Computed values

According to DFT (r2SCAN), an O atom (bonded to 1 Ga and 3 Zn at 1.90 to 2.08 Å) in a-InGaZnO4 (low density, 5.53 g/cc) (defect-free, quenched sample 3) (remark: such values missed their lab check; a learned potential made the glass) has a quadrupole coupling C_Q of ¹⁷O of 1.67 MHz and a field-gradient asymmetry η of 0.50.